Calculations on the (101̄0) face of Zr₃Rh₂AuAl₃ (P6̄2m, no. 189) (12.5-Å-thick slab) with r2SCAN+SOC yield a work function Φ of 3.91 eV.

With PBEsol+DMFT, we obtain for LiMnO2 (Fddd) a largest screened d-shell local moment in the paramagnetic phase of 3.871 μB and a largest instantaneous d-shell magnetic moment of 3.950 μB.

Calculations on the (100) face of HgZn₂S₃ (Imm2, no. 44) (5.8-Å-thick slab) with PBEsol yield a valence band maximum below the vacuum level of 5.87 eV.

Calculations on the (11-20) surface of W2RuNi2Si4 (P3m1) (3.9 Å film) with r2SCAN yield a surface energy σ of 1.90 J m⁻².

With HSEsol, we obtain for a (010)-oriented film of Sc₅HfZn₆ (t_film ≈ 14 Å, surface ∥ parent {110}_cubic) a theoretical bandgap energy of 0.00 eV.

Calculations on In_Mg (next to 8 Mg) in Mg₁₄YSc (P4/mmm, no. 123) (3.57% In doping) with r2SCAN+SOC yield a N(E) within ~0.4 eV of EF of 0.494 states/eV per atom.

With HSE06, we obtain for N substituting for C in Ge5Si2C (Cmm2) (1 in 4) a N(E) within ~0.4 eV of EF of 0.091 states/eV per atom.

Calculations on the (100) surface of Sn2Ge3C (Imm2) (3.9 Å film) with HISS (remark: doubtful: it includes the strain energy of another functional's geometry) yield a surface energy σ of 0.58 J m⁻².

Calculations on Co₂Ni₂Cu (P3̄m1, no. 164) with PBEsol yield a shear sound speed (polycrystalline) of 3.275 km/s and a Debye temperature derived from elastic moduli of 496.7 K.

With LDA, we obtain for Ti6MoW3Rh2 (I4mm) (remark: doubtful: it includes the strain energy of another functional's geometry) a ΔHf of -0.31 eV/atom.

Calculations on the (111) surface of L12 ZrPt3 (Pm-3m) (9.2 Å film) with PBEsol yield a work function Φ of 5.13 eV.

Calculations on V₂CrMn (Fm3̄m, no. 225) with r2SCAN yield a N(E) within ~0.2 eV of EF of 0.621 states/eV per atom and an average electron speed at the Fermi level of 4.685 10⁵ m/s.

With r2SCAN, we obtain for the (112̄0) face of GdZnPO (R3̄m, no. 166) (9.7-Å-thick slab) a total magnetic moment per atom of 1.75 μ_B/atom.

With PBEsol, we obtain for the (100) face of ZrTiAg (P4/nmm, no. 129) (10.4-Å-thick slab) a surface energy σ of 1.90 J m⁻².

With HLE17, we obtain for the (100) face of Ga₃Al₂As₂Sb₃ (I4̄m2, no. 119) (4.2-Å-thick slab) (remark: doubtful: the cells may differ in a second way, such as a distortion that only some of them made, so their differences needn't come from the stated change) a valence band maximum below the vacuum level of 6.10 eV.

Calculations on N_S (6-fold site) in CsUCuS₃ (Cmcm, no. 63) (1 in every 18 substituted) with PBEsol (remark: doubtful) yield a substitutional energy of 0.80 eV.